Calculated properties

compound, space group, method, result
ZrTi5Sb2, P-4m2, DFT-PBEsol, shear modulus 31 GPa; Young's modulus 86 GPa
RbBeSb, Pnma, r2SCAN+rVV10, magnetic moment 0.00 μB per atom
TiGeMoS4, P-1, r2SCAN+rVV10, density 4.07 g/cm³; energy above competing phases 151 meV/atom; cohesive energy 4.82 eV/atom
CuMgGe3N5, P21, DFT-r2SCAN, density 5.47 g/cm³; energy above competing phases 89 meV/atom; cohesive energy 4.40 eV/atom